Computed values

PtSn (10-11) on SrS2 (001) by r²SCAN+rVV10 with HSE06 band edges (remark: this method failed a lab check: a barrier's change between two metals on one substrate) -> Schottky barrier Φn 1.96 eV, Schottky barrier Φp 0.42 eV
Hf3Si2 (110) on ZnWO4 (110) by r²SCAN+rVV10 with HSE06 band edges (remark: this method failed a lab check: a barrier's change between two metals on one substrate) -> Schottky barrier Φn 0.48 eV, Schottky barrier Φp 3.87 eV
ZrGa2/InGaAs2 (001) stack by r²SCAN with HSE06 band edges (remark: this method failed its lab check) -> Schottky barrier Φn -0.20 eV, Schottky barrier Φp 0.72 eV
Cs (110) on BeO (11-20) by r²SCAN+rVV10 with HSE06 band edges (remark: this method failed a lab check: a barrier's change between two metals on one substrate) -> Schottky barrier Φn 2.77 eV, Schottky barrier Φp 6.82 eV
P-6m2 MoP(0001) on C2/c Y2MoO6(110) by r²SCAN+rVV10 with HSE06 band edges (remark: this method failed a lab check: a barrier's change between two metals on one substrate) -> Schottky barrier Φn 0.49 eV, Schottky barrier Φp 2.84 eV
ZrVSi/CdTe (110) stack by r²SCAN with HSE06 band edges (remark: this method failed its lab check) -> Schottky barrier Φn -0.03 eV, Schottky barrier Φp 1.27 eV
PtGe2/BP (001) stack by r²SCAN with HSE06 band edges (remark: this method failed a lab check: a barrier's change between two contacts on one III–V crystal; this method failed a lab check: a barrier's change between two nitrides or other such compounds on Si or Ge) -> Schottky barrier Φn 1.27 eV, Schottky barrier Φp 0.67 eV
Mg (10-10) on TiO2 (101) [I41/amd] by r²SCAN+rVV10 with HSE06 band edges (remark: this method failed a lab check: a barrier's change between two metals on one substrate) -> Schottky barrier Φn 0.03 eV, Schottky barrier Φp 3.57 eV